Task: estimate the r2SCAN with HSE06 band edges result for the Sc5Si3/Si(110) interface, with segregated Ga (remark: this method failed its lab check).
Answer: Schottky barrier height for electrons 0.27 eV and Schottky barrier height for holes 0.85 eV

Q: What does r2SCAN+rVV10 with HSE06 band edges give for the V3Sn(100) (Pm-3n)/SrZrN2(10-14) (R-3m) contact (remark: this method failed a lab check: a barrier's change between two metals on one substrate)?
A: The Schottky barrier height for electrons is -0.26 eV and the Schottky barrier height for holes is 1.41 eV.